DFT results

AsI3 (R-3), +2% uniaxial strain along [1-100] | r²SCAN+D3(BJ) | cell parameter along the c axis: 20.65 Å | crystal density: 4.826 g/cc | average nearest-neighbor distance ⟨d_NN⟩: 2.661 Å | shortest As–neighbor distance in the first coordination shell: 2.659 Å | longest As–neighbour distance in the first coordination sphere: 3.255 Å | average transverse strain: -0.182 %; vs lab value: unstrained AsI3 (hexagonal, R-3): density = 4.73 g/cm³ (298 K); unstrained AsI3 (trigonal, D0_5 type, R-3): a = 7.19, c = 21.36 Å
WMo₃Se₂Te₆ (P3m1), under uniaxial strain of -1.5% in the [0001] direction | rVV10 | unit-cell parameter a: 3.540 Å | cell parameter along the c axis: 27.55 Å | crystal density: 7.748 g/cc | average nearest-neighbor distance ⟨d_NN⟩: 2.704 Å | shortest W–neighbor distance in the first coordination shell: 2.605 Å | longest W–neighbour distance in the first coordination sphere: 2.763 Å